Task: estimate the LAK on r²SCAN geometries result for an O atom (bonded to 1 In and 2 Ga; 2.77 Å from the defect) at interstitial H (charge -1; as a hydroxyl; nearest metals Ga at 2.3 Å, Ga at 2.4 Å, Ga at 2.5 Å, In at 2.5 Å and In at 2.8 Å) in amorphous In-Ga-Zn-O (In:Ga:Zn = 2:3:1) (remark: such values missed their lab check; a learned potential made the glass; it may ionize in a larger cell; metals trap two of the electrons, and in HSE06 such forms are almost never as stable as charge +1).
Answer: C_Q(¹⁷O) 4.48 MHz

Task: estimate the HSE06 on r²SCAN geometries result for an O atom (bonded to 2 Ga and 2 Zn; to 2 Ga and 1 Zn without the defect; 2.56 Å from the defect) at an O vacancy holding one H (charge -1; as H on metal; the missing O was bonded to 1 In and 2 Ga; nearest metals Ga at 1.7 Å, Ga at 1.8 Å, In at 2.5 Å, Ga at 3.4 Å and Zn at 3.4 Å) in InGaZnO4 (amorphous, quench rate = 270 K/ps) (remark: such values missed their lab check; a learned potential made the glass; metals trap two of the electrons, and in HSE06 such forms are almost never as stable as charge +1; includes a lasting rearrangement of the glass).
Answer: C_Q(¹⁷O) 3.51 MHz

Task: estimate the DFT-r2SCAN result for an O atom (bonded to 2 In and 1 Ga at 1.86 to 2.23 Å) in amorphous In-Ga-Zn-O (In:Ga:Zn = 2:2:1) (pristine structure from quench run 4) (remark: such values missed their lab check; a learned potential made the glass).
Answer: C_Q(¹⁷O) 5.67 MHz and EFG asymmetry parameter η 0.58

Q: What does LAK on r²SCAN geometries give for an O atom (bonded to 3 Ga; 3.38 Å from the defect) at an O vacancy holding one H (charge +1; as H on metal; the missing O was bonded to 1 In and 3 Ga; nearest metals Ga at 2.1 Å, Ga at 2.1 Å, In at 2.2 Å, Ga at 2.4 Å and Ga at 3.2 Å) in amorphous In-Ga-O with In:Ga = 1:2 (remark: such values missed their lab check; a learned potential made the glass)?
A: The C_Q(¹⁷O) is 3.62 MHz.

Task: estimate the LAK on r²SCAN geometries result for an O atom (bonded to 1 In and 3 Zn; 3.48 Å from the defect) at interstitial H (charge -1; as a hydroxyl; nearest metals Zn at 2.5 Å, Zn at 2.6 Å, Zn at 2.7 Å, In at 2.8 Å and Zn at 3.0 Å) in amorphous In-Zn oxide (In:Zn = 1:1) (remark: such values missed their lab check; a learned potential made the glass; it may ionize in a larger cell; metals trap two of the electrons, and in HSE06 such forms are almost never as stable as charge +1; includes a lasting rearrangement of the glass).
Answer: C_Q(¹⁷O) -1.98 MHz

Task: estimate the LAK on r²SCAN geometries result for an O atom (bonded to 2 Ga and 1 Zn; 3.95 Å from the defect) at an O vacancy holding one H (charge -1; as H on metal; the missing O was bonded to 3 Ga; nearest metals Ga at 1.4 Å, In at 2.1 Å, Zn at 2.4 Å, Ga at 3.3 Å and Ga at 3.4 Å) in amorphous In-Ga-Zn-O (In:Ga:Zn = 1:3:2) (remark: such values missed their lab check; a learned potential made the glass; metals trap two of the electrons, and in HSE06 such forms are almost never as stable as charge +1).
Answer: C_Q(¹⁷O) 4.46 MHz

Q: What does LAK on r²SCAN geometries give for an O atom (bonded to 2 In and 2 Zn; 3.45 Å from the defect) at interstitial H (charge +1; as a hydroxyl; nearest metals Ga at 2.4 Å, Zn at 2.6 Å, In at 2.6 Å, Ga at 3.1 Å and Ga at 3.5 Å) in amorphous In-Ga-Zn oxide (In:Ga:Zn = 1:1:4) (remark: such values missed their lab check; a learned potential made the glass)?
A: The C_Q(¹⁷O) is 2.73 MHz.

Task: estimate the DFT-r2SCAN result for an O atom (bonded to 3 In and 1 Ga; 3.91 Å from the defect) at interstitial H (charge -1; as a hydroxyl; nearest metals In at 2.4 Å, In at 2.6 Å, In at 2.7 Å, In at 2.8 Å and Ga at 3.1 Å) in amorphous In-Ga-O with In:Ga = 2:1 (remark: such values missed their lab check; a learned potential made the glass; metals trap two of the electrons, and in HSE06 such forms are almost never as stable as charge +1; the sign means little, as η is near 1).
Answer: C_Q(¹⁷O) -1.09 MHz and EFG asymmetry parameter η 0.99

Task: estimate the DFT-r2SCAN result for an O atom (bonded to 2 In, 1 Ga and 1 Zn; to 2 In and 1 Ga without the defect; 2.84 Å from the defect) at an O vacancy holding two H (charge 0; as two H on metals; the missing O was bonded to 2 In and 2 Zn; nearest metals Zn at 1.8 Å, In at 2.2 Å, In at 2.4 Å, Zn at 3.0 Å and Ga at 3.4 Å) in amorphous In-Ga-Zn-O (In:Ga:Zn = 1:1:2) (remark: such values missed their lab check; a learned potential made the glass).
Answer: C_Q(¹⁷O) -1.83 MHz and EFG asymmetry parameter η 0.29

Q: What does HSE06 on r²SCAN geometries give for an O atom (bonded to 2 Ga and 2 Zn; 2.39 Å from the defect) at an O vacancy holding one H (charge +1; as H on metal; the missing O was bonded to 1 In, 1 Ga and 1 Zn; nearest metals Ga at 1.8 Å, In at 2.1 Å, Zn at 2.5 Å, Ga at 2.8 Å and Zn at 3.4 Å) in amorphous In-Ga-Zn oxide (In:Ga:Zn = 1:2:1) (remark: such values missed their lab check; a learned potential made the glass)?
A: The C_Q(¹⁷O) is -3.33 MHz.